Calculated properties

[r2SCAN+rVV10] polar orthorhombic (Pca21) HfO2 with Zr on 25% of the cation sites, with the dopants filling adjacent cation planes in turn, normal to the polar phase's c axis, stress-free, Hf24Zr8O64 cell (remark: not checked against measurements): Hill bulk modulus = 226 GPa, Hill shear modulus = 119 GPa
[DFT (LDA)] polar orthorhombic (Pca21) HfO2 with Zr on 75% of the cation sites, fully relaxed, single Zr24Hf8O64 SQS (remark: not checked against measurements): Hill bulk modulus = 229 GPa, Hill shear modulus = 113 GPa
[r2SCAN+rVV10] Pca2₁ ZrO2 with 3.12% Mg on cation sites, compensated by vacancies on 1.56% of O sites, fully relaxed, single Zr31MgO63 SQS (remark: not checked against measurements): Hill bulk modulus = 205 GPa, Hill shear modulus = 102 GPa
[DFT (r2SCAN)] Pca2₁ HfO2 with 6.25% Sm on cation sites, compensated by vacancies on 1.56% of O sites, fully relaxed, single Hf30Sm2O63 SQS (remark: not checked against measurements): Hill bulk modulus = 208 GPa, Hill shear modulus = 106 GPa
[r2SCAN+rVV10] gadolinium–scandium co-doped tetragonal ZrO2 (P42/nmc), on 3.12% and 3.12% of cation sites respectively, with 1.56% of O sites vacant as compensation, fully relaxed, single Zr30GdScO63 SQS (remark: not checked against measurements): Hill bulk modulus = 188 GPa, Hill shear modulus = 70 GPa
[hybrid DFT (HSE06)] gadolinium- and gallium-doped Pca2_1 ZrO2 with the two dopants on 6.25% and 6.25% of the cation sites respectively and 3.12% of the O sites vacant for charge compensation, fully relaxed, single Zr28Gd2Ga2O62 SQS (remark: not checked against measurements; uncertain, as one strain is very soft): Hill bulk modulus = 154 GPa, Hill shear modulus = 57 GPa
[r2SCAN+rVV10] t-phase ZrO2 (P42/nmc) with 12.5% Y (cation-site basis) and 3.12% compensating O vacancies (O-site basis), fully relaxed, single Zr28Y4O62 SQS (remark: not checked against measurements): Hill bulk modulus = 188 GPa, Hill shear modulus = 69 GPa
[hybrid DFT (HSE06)] ZrO2 in the polar orthorhombic Pca2₁ phase with Al on 12.5% of the cation sublattice, layered by filling adjacent cation planes ⊥ b in turn, and charge-compensating vacancies on 3.12% of O sites, fully relaxed Zr28Al4O62 supercell (remark: not checked against measurements; the polar phase is strongly distorted): Hill bulk modulus = 185 GPa, Hill shear modulus = 79 GPa
[r2SCAN+rVV10] t-phase Hf0.5Zr0.5O2 (P42/nmc) with 6.25% Be (cation-site basis) and 3.12% compensating O vacancies (O-site basis), fully relaxed, single Hf15Zr15Be2O62 SQS (remark: not checked against measurements): Hill bulk modulus = 144 GPa, Hill shear modulus = 35 GPa
[DFT (r2SCAN)] Pca2₁ Hf0.5Zr0.5O2 with 9.38% Sr on cation sites, compensated by vacancies on 4.69% of O sites, fully relaxed, single Zr15Hf14Sr3O61 SQS (remark: not checked against measurements): Hill bulk modulus = 186 GPa, Hill shear modulus = 81 GPa
[DFT-PBEsol] HfO2 (polar orthorhombic, No. 29) doped with Gd and Ta on 3.12% and 3.12% of the cation sites respectively, fully relaxed, single Hf30GdTaO64 SQS (remark: not checked against measurements): Hill bulk modulus = 217 GPa, Hill shear modulus = 111 GPa
[r2SCAN+rVV10] tetragonal polymorph of HfO2 (P42/nmc) with tin replacing 25% of the host cations, fully relaxed, single Hf24Sn8O64 SQS (remark: not checked against measurements; the tetragonal cell is distorted, and is tetragonal only on average): Hill bulk modulus = 176 GPa, Hill shear modulus = 48 GPa